r2SCAN+rVV10 gives orthorhombic Mg₃Y₆Cu₂Ni (space group #65) (-0.5% isotropic strain within the (010) plane) a mean density of states in a window of roughly ±0.4 eV centred on E_F of 0.701 states/eV per atom, a strain-induced change in total energy of 0.318 meV per atom and an average in-plane stress (σ_xx + σ_yy)/2 (tensile > 0) of -0.412 GPa. WC gives orthorhombic VCu₂ (space group #63) (lattice parameters set to VAu₂ values) a mean density of states in a window of roughly ±0.4 eV centred on E_F of 0.921 states/eV per atom and a highest spin moment of any atom of 2.394 μB. rVV10+SOC predicts that TaV3S4Se4 (space group P3m1) has a mean density of states in a window of roughly ±0.4 eV centred on E_F of 0.513 states/eV per atom, a highest spin moment of any atom of 0.931 μB and a largest orbital moment magnitude on any atom of 0.007 μB. mBEEF gives MoSTe (space group F-43m) a mean density of states in a window of roughly ±0.4 eV centred on E_F of 0.638 states/eV per atom. HSE12s gives MgIn2Sc3Cu6 (space group Immm) a mean density of states in a window of roughly ±0.4 eV centred on E_F of 0.385 states/eV per atom and a mixing energy relative to MgScCu₂ and InScCu₂ in the Fm3̄m structure of 4.345 meV per atom. DFT-r2SCAN predicts that HfCo2Au (space group P4/mmm) has a mean density of states in a window of roughly ±0.4 eV centred on E_F of 0.408 states/eV per atom, a degree of spin polarisation around E_F of -48.20 % and a highest spin moment of any atom of 0.787 μB. SCAN gives orthorhombic Mg₂TiAl (space group #22) (remark: doubtful: the run may have ended in a false, metastable or unconverged electronic or spin state) a mean density of states in a window of roughly ±0.4 eV centred on E_F of 1.121 states/eV per atom and a highest spin moment of any atom of 0.000 μB. DFT-r2SCAN gives orthorhombic HfTiNb₈ (space group #65) a mean density of states in a window of roughly ±0.4 eV centred on E_F of 1.426 states/eV per atom, a highest Γ-point phonon frequency of the simulation cell of 217.5 1/cm and a mixing energy relative to TiNb₄ and HfNb₄ in the Fmmm structure of 1.031 meV per atom. DFT-r2SCAN predicts that tetragonal NaAgCdPbO₄ (space group #82) has a mean density of states in a window of roughly ±0.4 eV centred on E_F of 0.463 states/eV per atom, a highest Γ-point phonon frequency of the simulation cell of 543.2 1/cm and a mixing energy relative to Ag₂CdPbO₄ and Na₂CdPbO₄ in the I4̄2m structure of -1.217 meV per atom. DFT-PBEsol predicts that orthorhombic YRh₂AlGa (space group #42) has a mean density of states in a window of roughly ±0.4 eV centred on E_F of 0.482 states/eV per atom, a highest Γ-point phonon frequency of the simulation cell of 363.3 1/cm and a mixing energy relative to YRh₂Ga₂ and YRh₂Al₂ in the I4/mmm structure of -6.711 meV per atom. DFT (LDA) predicts that monoclinic Sn₅GeSi₃C₃ (space group #8) (+2% isotropic strain within the (010) plane) has a mean density of states in a window of roughly ±0.4 eV centred on E_F of 0.112 states/eV per atom, a strain-induced change in total energy of 10.00 meV per atom and an average in-plane stress (σ_xx + σ_yy)/2 (tensile > 0) of 3.948 GPa. mBEEF gives orthorhombic SnCGeSi₅ (space group #25) a mean density of states in a window of roughly ±0.4 eV centred on E_F of 0.069 states/eV per atom. DFT-HSE06 gives CsCl-type RhIn (space group Pm-3m) a mean density of states in a window of roughly ±0.4 eV centred on E_F of 0.382 states/eV per atom. r2SCAN+D3(BJ)-ATM+SOC gives tetragonal IrRhPt₁₀ (space group #139) a mean density of states in a window of roughly ±0.4 eV centred on E_F of 1.342 states/eV per atom. DFT-r2SCAN predicts that orthorhombic MnCo₃B₂ (space group #42) has a mean density of states in a window of roughly ±0.4 eV centred on E_F of 0.553 states/eV per atom, a degree of spin polarisation around E_F of -21.26 % and a highest spin moment of any atom of 2.917 μB. BEEF-vdW predicts that ZrWSn2Se8 (space group C2/m) has a mean density of states in a window of roughly ±0.4 eV centred on E_F of 0.498 states/eV per atom.